Calculated properties

1. amorphous In-Ga-Zn oxide (In:Ga:Zn = 1:4:1), O atom (neighbours Ga at 1.84 Å (which has 4 O), In at 2.03 Å (5 O), Zn at 2.07 Å (5 O)), defect-free, quenched sample 1, 1 eV broadening, energy scale calibrated to ZnO's measured peak: LAK with a full core hole on r2SCAN geometries (remark: such values missed their lab check; a learned potential made the glass) onset of the O K-edge absorption (where the cross-section reaches 0.25 Mb) 532.10 eV, centroid of the O K-edge absorption (over 528 to 548 eV) 538.74 eV, peak energy of the O K-edge absorption (1st of 3 peaks) 533.9 eV, peak energy of the O K-edge absorption (2nd of 3 peaks) 536.2 eV, peak energy of the O K-edge absorption (3rd of 3 peaks) 538.4 eV
2. amorphous mixed oxide of indium, gallium and zinc in the atomic proportions 1:1:2, O atom (neighbours Ga at 1.92 Å (which has 4 O), Ga at 1.99 Å (4 O), In at 2.10 Å (5 O), Zn at 2.32 Å (4 O); 3.8 Å from the defect) at an O vacancy (charge +2; the missing O was bonded to 2 Ga and 1 Zn; nearest metals Zn at 1.9 Å, Ga at 2.2 Å, Zn at 2.5 Å, Zn at 2.6 Å and Ga at 2.9 Å), 1 eV smearing, energy calibration from the experimental ZnO peak position: r2SCAN with a full core hole (remark: such values missed their lab check; a learned potential made the glass; includes a lasting rearrangement of the glass) onset of the O K-edge absorption (where the cross-section reaches 0.25 Mb) 532.33 eV, centroid of the O K-edge absorption (over 528 to 548 eV) 538.30 eV, peak energy of the O K-edge absorption (1st of 3 peaks) 534.3 eV, peak energy of the O K-edge absorption (2nd of 3 peaks) 537.9 eV, peak energy of the O K-edge absorption (3rd of 3 peaks) 543.5 eV
3. non-crystalline Ga-Zn oxide of metal composition Ga:Zn = 5:1, O atom (neighbours Ga at 1.83 Å (which has 4 O), Ga at 1.87 Å (5 O), Zn at 2.07 Å (5 O)), quenched structure 2, no defects, broadening of 1 eV, energy axis shifted so the ZnO peak matches experiment: r2SCAN with a full core hole (remark: such values missed their lab check; a learned potential made the glass) onset of the O K-edge absorption (where the cross-section reaches 0.25 Mb) 532.73 eV, centroid of the O K-edge absorption (over 528 to 548 eV) 538.58 eV, peak energy of the O K-edge absorption (1st of 2 peaks) 535.0 eV, peak energy of the O K-edge absorption (2nd of 2 peaks) 537.5 eV
4. non-crystalline In-Zn oxide of metal composition In:Zn = 5:1, O atom (neighbours Zn at 2.06 Å (which has 4 O), In at 2.17 Å (5 O), In at 2.22 Å (6 O), In at 2.33 Å (5 O); 2.49 Å from the defect) at an O vacancy (charge 0; the missing O was bonded to 3 In and 1 Zn; nearest metals In at 2.1 Å, Zn at 2.1 Å, In at 2.1 Å, In at 2.4 Å and In at 3.8 Å), 1 eV smearing, energy calibration from the experimental ZnO peak position: r2SCAN with a full core hole (remark: such values missed their lab check; a learned potential made the glass; it may ionize in a larger cell) onset of the O K-edge absorption (where the cross-section reaches 0.25 Mb) 531.33 eV, centroid of the O K-edge absorption (over 528 to 548 eV) 537.78 eV, peak energy of the O K-edge absorption (1st of 2 peaks) 533.2 eV, peak energy of the O K-edge absorption (2nd of 2 peaks) 538.2 eV
5. a-InGaZnO4 (low density, 5.53 g/cc), O atom (neighbours Zn at 1.88 Å (which has 3 O), Zn at 1.93 Å (4 O), In at 2.01 Å (4 O); 3.39 Å from the defect) at an O vacancy (charge +2; the missing O was bonded to 2 In and 1 Zn; nearest metals Zn at 2.8 Å, In at 2.9 Å, Zn at 3.2 Å, In at 3.3 Å and Ga at 3.6 Å), 1 eV smearing, energy calibration from the experimental ZnO peak position: r2SCAN with a full core hole (remark: such values missed their lab check; a learned potential made the glass) onset of the O K-edge absorption (where the cross-section reaches 0.25 Mb) 531.15 eV, centroid of the O K-edge absorption (over 528 to 548 eV) 538.62 eV, peak energy of the O K-edge absorption (1st of 3 peaks) 534.0 eV, peak energy of the O K-edge absorption (2nd of 3 peaks) 537.1 eV, peak energy of the O K-edge absorption (3rd of 3 peaks) 541.1 eV
6. amorphous mixed oxide of indium, gallium and zinc in the atomic proportions 2:1:1, random O atom, no defects: r2SCAN with a full core hole (remark: such values missed their lab check; a learned potential made the glass) onset of the O K-edge absorption (where the cross-section reaches 0.25 Mb, with 1 eV broadening, calibrated to ZnO's measured peak, mean over the 5 sites where it's bonded to 1 In, 1 Ga and 1 Zn) 531.73 eV, centroid of the O K-edge absorption (over 528 to 548 eV, with 1 eV broadening, calibrated to ZnO's measured peak, mean over 64 sites) 538.42 eV, centroid of the O K-edge absorption (over 528 to 548 eV, with 1 eV broadening, calibrated to ZnO's measured peak, lowest of 64 sites) 537.87 eV, centroid of the O K-edge absorption (over 528 to 548 eV, with 1 eV broadening, calibrated to ZnO's measured peak, highest of 64 sites) 539.04 eV, scatter (1σ) of the centroid of the O K-edge absorption (over 64 sites) 0.24 eV, centroid of the O K-edge absorption (over 528 to 548 eV, with 1 eV broadening, calibrated to ZnO's measured peak, mean over the 7 sites where it's bonded to 2 In and 1 Ga) 538.62 eV
7. non-crystalline In-Ga oxide of metal composition In:Ga = 2:1, O atom (neighbours Ga at 1.98 Å (which has 5 O), In at 2.14 Å (5 O), In at 2.18 Å (6 O), In at 2.27 Å (6 O)), quenched structure 8, no defects, broadening of 1 eV, energy axis shifted so the ZnO peak matches experiment: r2SCAN with half a core hole (remark: such values missed their lab check; a learned potential made the glass) onset of the O K-edge absorption (where the cross-section reaches 0.25 Mb) 531.75 eV, centroid of the O K-edge absorption (over 528 to 548 eV) 538.76 eV, peak energy of the O K-edge absorption (1st of 4 peaks) 533.4 eV, peak energy of the O K-edge absorption (2nd of 4 peaks) 537.3 eV, peak energy of the O K-edge absorption (3rd of 4 peaks) 540.2 eV, peak energy of the O K-edge absorption (4th of 4 peaks) 546.8 eV
8. amorphous mixed oxide of indium, gallium and zinc in the atomic proportions 3:1:1, O atom (neighbours Ga at 1.90 Å (which has 4 O), In at 2.15 Å (5 O), In at 2.32 Å (6 O), In at 2.32 Å (6 O); 2.04 Å from the defect) at an O vacancy (charge +2; the missing O was bonded to 2 In and 1 Ga; nearest metals Ga at 1.8 Å, In at 2.0 Å, In at 2.5 Å, In at 3.4 Å and Zn at 3.5 Å), 1 eV smearing, energy calibration from the experimental ZnO peak position: LAK with a full core hole on r2SCAN geometries (remark: such values missed their lab check; a learned potential made the glass; includes a lasting rearrangement of the glass) onset of the O K-edge absorption (where the cross-section reaches 0.25 Mb) 531.88 eV, centroid of the O K-edge absorption (over 528 to 548 eV) 538.28 eV, peak energy of the O K-edge absorption (1st of 3 peaks) 534.0 eV, peak energy of the O K-edge absorption (2nd of 3 peaks) 538.8 eV, peak energy of the O K-edge absorption (3rd of 3 peaks) 544.3 eV
9. non-crystalline In-Ga oxide of metal composition In:Ga = 1:2, O atom (neighbours Ga at 1.85 Å (which has 4 O), Ga at 1.90 Å (5 O), In at 2.11 Å (5 O); 2.6 Å from the defect) at an O vacancy (charge +2; the missing O was bonded to 3 Ga; nearest metals Ga at 1.8 Å, Ga at 2.1 Å, Ga at 2.8 Å, In at 3.1 Å and Ga at 3.5 Å), 1 eV smearing, energy calibration from the experimental ZnO peak position: r2SCAN with a full core hole (remark: such values missed their lab check; a learned potential made the glass) onset of the O K-edge absorption (where the cross-section reaches 0.25 Mb) 532.71 eV, centroid of the O K-edge absorption (over 528 to 548 eV) 538.98 eV, peak energy of the O K-edge absorption (1st of 2 peaks) 534.6 eV, peak energy of the O K-edge absorption (2nd of 2 peaks) 541.2 eV
10. non-crystalline In-Ga oxide of metal composition In:Ga = 1:5, O atom (of a hydroxyl; neighbours Ga at 2.00 Å (which has 5 O), In at 2.22 Å (6 O), In at 2.32 Å (5 O); H at 0.991 Å; 0.99 Å from the defect) at interstitial H (charge +1; as a hydroxyl; nearest metals Ga at 2.5 Å, Ga at 2.6 Å, In at 2.8 Å, Ga at 2.8 Å and In at 2.9 Å), 1 eV smearing, energy calibration from the experimental ZnO peak position: r2SCAN with a full core hole (remark: such values missed their lab check; a learned potential made the glass) onset of the O K-edge absorption (where the cross-section reaches 0.25 Mb) 533.88 eV, centroid of the O K-edge absorption (over 528 to 548 eV) 539.54 eV, peak energy of the O K-edge absorption (1st of 3 peaks) 535.3 eV, peak energy of the O K-edge absorption (2nd of 3 peaks) 537.4 eV, peak energy of the O K-edge absorption (3rd of 3 peaks) 539.2 eV